1. bare Ge(100), with buckled dimers (p(2×2)), surface Ge atom (bonded to 3 Ge, and to Co of the adsorbate; 0.5 Å below the adsorbate-free surface's top heavy atom) beside intact adsorbed CoCp(CO)2, coverage 0.78 per nm²: r2SCAN+rVV10 d_min(Ge–Ge) 2.50 Å, maximum Ge–Ge bond length 2.59 Å, surface–adsorbate Ge–Co bond length 2.60 Å